Formula & Space group & Case & Functional & Formation energy [eV] \\
\hline
PuTcB2 & Pnma & neutral Pu vacancy, Pu-rich & r2SCAN & 3.90 \\